Crystal  System  Functional  Remark  Distance from F to the nearest host atom [Å]  Coordination number of F
one additional F atom incorporated in an amorphous TiSi matrix  mean over cells, at the highest saddle of the easiest endless path  r2SCAN  a learned potential made the glass  2.00  3.7